Formula  Space group  Case  Theory  Calculated band gap [eV]
KGeF2Cl(010) slab  P21/m, monoclinic  11.7 Å film  r²SCAN+D3(BJ)  4.0
Fe3Co5  I4/mmm, tetragonal  -  hybrid DFT (HSE06)  0.0
PdCu5  Cmmm, orthorhombic  -  DFT (r2SCAN)  0.0
Ga4NAs2Sb(100) slab  I-42m, tetragonal  8.3 Å film  hybrid DFT (HSE06)  0.0
Nb3Mo2Ru  Cmmm, orthorhombic  -  HISS  0.0
GeO  Pca21, orthorhombic  -  LAK  2.4
Ni2AuCuSn4  P-3m1, trigonal  -  DFT-PBEsol  0.0
Hf2CuZn6  P-3m1  -  HSE12s  0.0